Calculated properties

| formula | space group | case | method | remark | result |
|---|---|---|---|---|---|
| NiPtSi$_2$ | Pmn2$_1$ | - | PBEsol+DMFT | - | calculated band gap 0.0 eV |
| Nb5Cr4Al | P4/mmm | - | DFT (PBEsol) | - | volume 15 Å³/atom |
| Pb$_8$Pd$_7$ | P2/m | - | DFT (PBEsol) | - | volume 22 Å³/atom |
| (11$\bar{2}$0)-oriented strontium hexafluorogermanate surface | R$\bar{3}$m | t$_{film}$ = 3.6 Å | HSEsol | - | calculated band gap 8.4 eV |
| FeHf$_2$In | P4/mmm | Co on the Fe site (CoFe), doped with 12.5% cobalt | r2SCAN meta-GGA | - | density of states within about 0.4 eV of the Fermi level 0.722 states/eV per atom; spin polarisation near the Fermi level 9.60 %; net spin moment of the cell 5.304 μB; largest spin moment on one atom 1.344 μB |
| Hf$_5$IrNi$_2$ | Fmmm | neutral Ir antisite on the Ni site (IrNi), 32 atoms per supercell, pure elements as reference | DFT-LDA | doubtful: it includes the strain energy of another functional's geometry | defect formation energy -1.1 eV |
| AgCu$_8$In$_3$ | P3m1 | Sn on the In site (SnIn) (next to 3 Ag, 12 Cu and 1 In), 1 out of 9 | HISS | - | density of states within about 0.4 eV of the Fermi level 0.218 states/eV per atom |
| MoN$_3$TaW | P3 | Sb on the Mo site (SbMo), 1 out of 6 | r2SCAN meta-GGA | - | density of states within about 0.4 eV of the Fermi level 0.524 states/eV per atom |
| Co2AlSi | P4/mmm | - | DFT-LDA | - | density of states within about 0.2 eV of the Fermi level 0.477 states/eV per atom; mean Fermi velocity 3.616 10⁵ m/s |
| hexagonal tantalum heminitride | P$\bar{3}$1m | S on the N site (SN) (site 2 of 2), 1 out of 9 | r2SCAN meta-GGA | - | substitution energy 3.1 eV |
| WC-type zirconium monotelluride | - | - | BLYP | - | density of states within about 0.4 eV of the Fermi level 0.322 states/eV per atom |
| (100)-oriented Mg$_2$ScSn$_3$ surface | Cmmm | t$_{film}$ = 4.5 Å | r2SCAN meta-GGA | - | surface energy 0.7 J/m2 |
| Nb$_3$Ru$_5$Ta$_2$ | P2/m | Hf on the Ta site (HfTa), 1 out of 6 | optB88-vdW | doubtful: it includes the strain energy of another functional's geometry | substitution energy -0.5 eV |
| (11$\bar{2}$0)-oriented PPdSr surface | P6$_3$/mmc | t$_{film}$ = 10.2 Å | r2SCAN+SOC | doubtful: it includes the strain energy of another functional's geometry | surface energy 1.1 J/m2 |
| HfNi$_2$Si$_2$ | I4/mmm | Ge on the Si site (GeSi), 1 out of 18 | rev-vdW-DF2 | - | density of states within about 0.4 eV of the Fermi level 0.537 states/eV per atom |
| potassium hexafluoroarsenate(V) | R$\bar{3}$m | (11$\bar{2}$0) slab, t$_{film}$ = 3.7 Å | WC | - | electron affinity 4.3 eV |
| AsGaIn$_2$Sb$_2$ | P$\bar{4}$m2 | neutral Ga antisite on the In site (GaIn) (site 1 of 2), 24 atoms per supercell, pure elements as reference | r2SCAN meta-GGA | - | defect formation energy 0.1 eV |
| (110)-oriented Au$_2$PdSb$_2$Sn$_2$ surface | C2/m | t$_{film}$ = 11.8 Å | AM05 | - | density of states within about 0.2 eV of the Fermi level 0.376 states/eV per atom |
| CuNiRu | P3m1 | neutral Ni vacancy defect (VNi), 27 atoms per supercell, pure elements as reference | DFT (PBEsol) | - | defect formation energy 1.9 eV |
| La3AuGa3Ge2 | P-62m | (10-10) surface, 12.6 Å film | HSE06 hybrid DFT | - | density of states within about 0.2 eV of the Fermi level 0.309 states/eV per atom |
| Sn3Ge3Si10 | Cm | In substituting for Ge (site 1 of 3), 1 in 6 | HSE06 hybrid DFT | doubtful: it includes the strain energy of another functional's geometry | substitution energy 0.9 eV |
| Nb2Au | Fmmm | - | HSE12 | - | bulk modulus 187 GPa |
| (111)-oriented Cu$_3$Pt surface | Pm$\bar{3}$m | t$_{film}$ = 6.4 Å | DFT-LDA | doubtful | density of states within about 0.2 eV of the Fermi level 0.390 states/eV per atom |
| Ir$_9$Mn$_2$Rh | P4/mmm | Au on the Rh site (AuRh), 1 out of 4 | DFT (PBEsol) | - | density of states within about 0.4 eV of the Fermi level 0.971 states/eV per atom; spin polarisation near the Fermi level 16.88 %; net spin moment of the cell 11.22 μB; largest spin moment on one atom 2.104 μB |